## Cl-segregated Ru(0001)/wz-AlN(000-1) coincidence interface, N-terminated, most stable site, one solute atom per 0.76 nm², matched at 4:3 surface cells, rotated by 30°, AlN strained by 0.5% and 0.5%
DFT (r2SCAN) results
remark: an idealized interface, with no sites tried inside the AlN
r_min(Cl–Ru) measured from the solute: 2.46 Å
r_min(Cl–N) measured from the solute: 2.98 Å
r_min(Cl–Al) measured from the solute: 3.39 Å
QTAIM charge of the Cl solute: -0.48 e
V_Voronoi of the Cl solute: 14.0 Å^3